Simulation summary

When a neutral monovacancy in diamond (C) (pure-element reservoirs, 54-atom supercell) is calculated with PBEsol, the formation energy is 6.23 eV. In the lab, C (graphite, P63/mmc) shows a vacancy formation energy of 7 eV (experimental estimate).
When a neutral O vacancy defect (site 2 of 2) in monoclinic LiCO<sub>2</sub> (space group P2<sub>1</sub>/c) (pure-element reservoirs, 32-atom supercell) is calculated with HSE06 (remark: doubtful: it includes the strain energy of another functional's geometry), the formation energy is 5.34 eV.
We ran r2SCAN on a neutral Kr interstitial in La3Se2S (space group P-3m1) (24-atom cell, from the pure elements) and found that its formation energy is 6.05 eV.
When a neutral O vacancy defect (site 4 of 8) in monoclinic lanthanum aluminum tantalum oxide (LaAlTa<sub>2</sub>O<sub>8</sub>) (space group Cm) (pure-element reservoirs, 48-atom supercell) is calculated with PBEsol, the formation energy is 6.76 eV.